First-principles data

| compound | symmetry | case | functional | remark | result |
|---|---|---|---|---|---|
| TiRh<sub>5</sub>Zn<sub>2</sub> intermetallic | I4/mmm | (100) slab, 7.8 Å film | DFT-LDA | doubtful: it includes the strain energy of another functional's geometry | E<sub>surf</sub> 2.73 J/m^2 |
| CuAu-type NbIr | - | Ir-site Ag, 1 in 16 | r²SCAN | - | energy of substitution 1.65 eV |
| Zr2S3 | P-31c | Ta substituting for Zr (site 2 of 3), 1 in 16 | r²SCAN | - | energy of substitution 2.11 eV |
| scandium carbide Sc<sub>5</sub>C | R-3m | (11-20) slab, 9.8 Å film | HSE | - | D(E) averaged from about 0.2 eV below to about 0.2 eV above E<sub>F</sub> 0.696 states/eV per atom |